## LaNi2Ga (space group P6_3/mmc), (10-10) slab, thickness t = 14.4 Å
GGA-PBEsol results
workfunction: 3.44 eV